{"formula": "HfO₂(001) (monoclinic, aminated, 3.8 bridging NH₂ + 3.8 bridging OH per nm²)", "case": "surface O atom (bonded to 2 Hf; accepting an H bond from N; 0.9 Å below the adsorbate-free surface's top heavy atom) beside reacted Sn(NMe2)4 (turned into C8H25N4Sn (with H from the slab, on Hf and N)), coverage 0.95 per nm²", "xc": "HSE06 ΔSCF on r²SCAN+rVV10 geometries", "remark": "its lab check passed, but had no case like this; the surface is metastable, as it has a lower form; other products may be lower", "O 1s binding energy (referenced to the vacuum level of the adsorbate-free surface, calibrated to one measured line) [eV]": 533.88, "O 1s core-level shift with respect to the substrate line [eV]": -0.81}